Computed values

Calculations on Ti2Rh3Al (space group P-3m1) with r2SCAN meta-GGA yield a Vzz(Al) of -0.29 ×10²¹ V/m², an electric field gradient asymmetry η at the aluminum nucleus of 0.00, an Al quadrupolar coupling magnitude of 1.01 MHz and a position of the highest-frequency peak in the aluminum NQR spectrum of 0.304 MHz.
Calculations on Ca₄InSn₃ (space group Pmm2, no. 25) with r2SCAN meta-GGA yield a Bader volume averaged over Ca sites of 16.3 Å^3, a Bader volume averaged over In sites of 43.5 Å^3 and a Bader volume averaged over Sn sites of 45.3 Å^3.